Simulation summary

When Ti₄Zr₄SiGe₃ [I4mm] is calculated with MS1 (remark: doubtful: it includes the strain energy of another functional's geometry), the energy of mixing from ZrTiSi and ZrTiGe in the P4/nmm structure is 0.241 meV/atom.